## amorphous InGaZnO4 (cooled at 270 K/ps), 11 non-hydroxyl O atoms (those within 4 Å of the defect) at interstitial H (charge +1; as a hydroxyl; nearest metals Ga at 2.4 Å, Ga at 2.6 Å, In at 2.7 Å, In at 2.8 Å and Ga at 2.9 Å)
r²SCAN results
remark: not checked against measurements; a learned potential made the glass; without the cell's charged background, about 0.2 eV higher per unit of positive charge
average initial-state O 1s core-level binding energy shift relative to the same atoms in the defect-free structure: 0.18 eV